second transition state in the aqueous cleavage of the Si-C bond of Si(OH)3-CH2SiH3 (a cluster model of SiC or SiCO) by HF, no further explicit waters, etchant at 1 mol/L, associative path; at this point: Si-C breaks and H transfer by B3LYP-D4/C-PCM => Si-C bond distance (bond to the leaving group) 2.173 Å, magnitude of the imaginary wavenumber 1473 cm-1
gaseous Si(iPr)Cl3 by PBE0-D3(BJ) => Si-C bond distance, center to ligand 1.860 Å, Si-Cl bond distance, center to ligand 2.043 Å, q(Si) of the central atom, IAO 1.14 e, QTAIM atomic charge q(Si) at the central atom 2.88 e
gaseous Si(tBu)F3⁻, doublet, anion of: (tert-butyl)trifluorosilane by ωB97X-D3(BJ) (remark: the ion is at best metastable) => Si–C distance (center to ligand) 1.936 Å, shortest central atom–ligand distance d(Si–F) 1.655 Å, longest Si–F distance from the central atom to a ligand 1.709 Å, minimum C-Si-F angle 97 degrees, largest carbon–silicon–fluorine bond angle 104 degrees, smallest ∠(F–Si–F) 93 degrees
second transition state in the aqueous cleavage of the Si-C bond of Si(CH2SiH3)(OH)2-CH2SiH3 (a cluster model of SiC or SiCO) by HF2⁻, 3 further explicit waters, etchant at 1 mol/L, associative path; at this point: Si-C breaks and 3 H transfers by B3LYP-D4/C-PCM => Si-C bond distance (bond to the leaving group) 2.791 Å, magnitude of the imaginary wavenumber 288 cm-1